Computed values

compound  space group  theory  result
cubic Rb₂SnVI₆  Fm3̄m, No. 225  r2SCAN+U+rVV10  electron density of states mass 2.7 m_e; effective density of conduction states at 300 K 1.1e+20 per cm³; distance to the next conduction band of its spin 0.06 eV; hole mass 7.1 m_e; hole density of states mass 13 m_e; effective density of valence states at 300 K 1.2e+21 per cm³
Fe2HfGe  Fm-3m  r2SCAN  electron density of states mass 11 m_e; effective density of conduction states at 300 K 9.2e+20 per cm³; distance to the next conduction band of its spin 0.00 eV; hole mass 0.45 m_e; hole density of states mass 0.85 m_e; effective density of valence states at 300 K 2e+19 per cm³
triclinic VN₃S₂Cl₂  P1̄, No. 2  r2SCAN+rVV10  electron density of states mass 6.0 m_e; effective density of conduction states at 300 K 3.7e+20 per cm³; distance to the next conduction band 0.00 eV; hole mass 4.3 m_e; hole density of states mass 4.3 m_e; effective density of valence states at 300 K 2.2e+20 per cm³
orthorhombic K₂NaInP₂  Ibam, No. 72  r2SCAN+rVV10  electron density of states mass 0.20 m_e; effective density of conduction states at 300 K 2.2e+18 per cm³; distance to the next conduction band 0.43 eV; hole mass 1.4 m_e; hole density of states mass 2.9 m_e; effective density of valence states at 300 K 1.2e+20 per cm³
CuMg30NiO32  P4/mmm  r2SCAN+U  electron density of states mass 10 m_e; effective density of conduction states at 300 K 8.3e+20 per cm³; distance to the next conduction band of its spin 3.18 eV; distance to the conduction bottom of the other spin 2.51 eV; hole mass 25 m_e; hole density of states mass 8.3 m_e
orthorhombic Cs₄Ag₂BiSb  Amm2, No. 38  r2SCAN+rVV10  electron density of states mass 0.78 m_e; effective density of conduction states at 300 K 1.7e+19 per cm³; distance to the next conduction band 0.03 eV; hole mass 2.7 m_e; hole density of states mass 3.3 m_e; effective density of valence states at 300 K 1.5e+20 per cm³
triclinic C₂H₁₂N₂O₇P₂  P1̄, No. 2  r2SCAN+rVV10  electron density of states mass 0.75 m_e; effective density of conduction states at 300 K 1.6e+19 per cm³; distance to the next conduction band 1.14 eV; hole mass 11 m_e; hole density of states mass 12 m_e; effective density of valence states at 300 K 1.1e+21 per cm³
tetragonal Ca₂(HF)₂(AsF₆)(HF₂)₂F  P4₃22, No. 95  r2SCAN  electron density of states mass 1.3 m_e; effective density of conduction states at 300 K 3.9e+19 per cm³; distance to the next conduction band 0.00 eV; hole mass 26 m_e; hole density of states mass 15 m_e; effective density of valence states at 300 K 1.4e+21 per cm³
tetragonal LuPuO₄  P4/mmm, No. 123  r2SCAN  electron density of states mass 1.1 m_e; effective density of conduction states at 300 K 3e+19 per cm³; distance to the next conduction band of its spin 0.13 eV; distance to the conduction bottom of the other spin 1.14 eV; hole mass 1.0 m_e; hole density of states mass 0.81 m_e
monoclinic Na₂MgSnSe₄  C2, No. 5  r2SCAN+rVV10  electron density of states mass 0.44 m_e; effective density of conduction states at 300 K 7.3e+18 per cm³; distance to the next conduction band 1.85 eV; hole mass 1.0 m_e; hole density of states mass 1.2 m_e; effective density of valence states at 300 K 3.1e+19 per cm³
orthorhombic Li₂GaMoF₈  Cmmm, No. 65  r2SCAN+U  electron density of states mass 0.69 m_e; effective density of conduction states at 300 K 1.5e+19 per cm³; distance to the next conduction band of its spin 0.93 eV; distance to the conduction bottom of the other spin 0.34 eV; hole mass 5.5 m_e; hole density of states mass 4.7 m_e
monoclinic Ca₂ZnWO₆  C2/m, No. 12  r2SCAN  electron density of states mass 4.3 m_e; effective density of conduction states at 300 K 2.3e+20 per cm³; distance to the next conduction band 0.06 eV; hole mass 0.90 m_e; hole density of states mass 1.6 m_e; effective density of valence states at 300 K 5.3e+19 per cm³
orthorhombic NaSr₃Sb₂H  Immm, No. 71  r2SCAN+rVV10  electron density of states mass 1.5 m_e; effective density of conduction states at 300 K 4.5e+19 per cm³; distance to the next conduction band 0.30 eV; hole mass 0.39 m_e; hole density of states mass 1.5 m_e; effective density of valence states at 300 K 4.8e+19 per cm³
C13H9NO4  P-1  r2SCAN+rVV10  electron density of states mass 15 m_e; effective density of conduction states at 300 K 1.5e+21 per cm³; distance to the next conduction band 0.00 eV; hole mass 3.8 m_e; hole density of states mass 5.7 m_e; effective density of valence states at 300 K 3.4e+20 per cm³
K2Th(BO3)2  R-3m  r2SCAN  electron density of states mass 0.55 m_e; effective density of conduction states at 300 K 1e+19 per cm³; distance to the next conduction band 0.45 eV; hole mass 2.7 m_e; hole density of states mass 3.4 m_e; effective density of valence states at 300 K 1.6e+20 per cm³
Ce2(C3H2O6)3·6H2O  R32  r2SCAN+rVV10  electron density of states mass 29 m_e; effective density of conduction states at 300 K 3.9e+21 per cm³; distance to the next conduction band of its spin 0.03 eV; hole density of states mass 26 m_e; effective density of valence states at 300 K 3.4e+21 per cm³; distance to the next valence band of its spin 2.89 eV
Rb2TiBr2Cl4  I4/mmm  r2SCAN+rVV10  electron density of states mass 6.7 m_e; effective density of conduction states at 300 K 4.3e+20 per cm³; distance to the next conduction band 0.00 eV; hole mass 1.6 m_e; hole density of states mass 4.0 m_e; effective density of valence states at 300 K 2e+20 per cm³
orthorhombic Sr₂YGaCr₂O₇  Ima2, No. 46  r2SCAN+U  electron density of states mass 0.63 m_e; effective density of conduction states at 300 K 1.2e+19 per cm³; distance to the next conduction band of its spin 0.81 eV; hole mass 1.5 m_e; hole density of states mass 6.6 m_e; effective density of valence states at 300 K 4.2e+20 per cm³
C28H29ClCuN3O4  P1  r2SCAN+rVV10  electron density of states mass 10 m_e; effective density of conduction states at 300 K 8.1e+20 per cm³; distance to the next conduction band 0.09 eV; hole density of states mass 20 m_e; effective density of valence states at 300 K 2.3e+21 per cm³; distance to the next valence band 0.31 eV
triclinic Ca₃GeSi₂O₉  P1̄, No. 2  r2SCAN  electron density of states mass 0.51 m_e; effective density of conduction states at 300 K 9.2e+18 per cm³; distance to the next conduction band 1.57 eV; hole mass 7.9 m_e; hole density of states mass 8.2 m_e; effective density of valence states at 300 K 5.9e+20 per cm³
orthorhombic AgBiPtS₃  P2₁2₁2₁, No. 19  r2SCAN  electron density of states mass 1.3 m_e; effective density of conduction states at 300 K 3.6e+19 per cm³; distance to the next conduction band 0.20 eV; hole mass 1.3 m_e; hole density of states mass 2.2 m_e; effective density of valence states at 300 K 8.4e+19 per cm³
monoclinic Cs₃LiTh₂S₆  C2/m, No. 12  r2SCAN+rVV10  electron density of states mass 1.4 m_e; effective density of conduction states at 300 K 4.1e+19 per cm³; distance to the next conduction band 0.28 eV; hole mass 2.6 m_e; hole density of states mass 8.1 m_e; effective density of valence states at 300 K 5.8e+20 per cm³
orthorhombic NaHg₂F₅  Cmcm, No. 63  r2SCAN  electron density of states mass 0.52 m_e; effective density of conduction states at 300 K 9.3e+18 per cm³; distance to the next conduction band 1.04 eV; hole mass 3.3 m_e; hole density of states mass 6.2 m_e; effective density of valence states at 300 K 3.9e+20 per cm³
orthorhombic Ba₃ThSe₅S₂  Imm2, No. 44  r2SCAN+rVV10  electron density of states mass 1.3 m_e; effective density of conduction states at 300 K 3.8e+19 per cm³; distance to the next conduction band 0.11 eV; hole mass 1.2 m_e; hole density of states mass 2.1 m_e; effective density of valence states at 300 K 7.7e+19 per cm³